Task: estimate the DFT (r2SCAN) result for an In atom (bonded to 5 O; 3.23 Å from the defect) at an O vacancy with one H 3.9 Å away (charge -1; as H on metal; the missing O was bonded to 2 In and 1 Zn; the metals nearest to the vacant site are Ga at 1.1 Å, Zn at 1.8 Å, Zn at 2.0 Å, In at 3.3 Å and Zn at 3.4 Å) in amorphous In-Ga-Zn oxide (In:Ga:Zn = 3:1:1) (remark: such values missed their lab check, which had only other elements; a learned potential made the glass; it may ionize in a larger cell; metals trap two of the electrons, and in HSE06 such forms are almost never as stable as charge +1).
Answer: ¹¹⁵In NMR quadrupolar coupling parameter C_Q 173 MHz and electric-field-gradient (EFG) asymmetry η 0.87